First-principles data

We ran DFT-PBEsol on Fe5Co2Ni5 in C2/m and found that its formation energy is -0.01 eV per atom.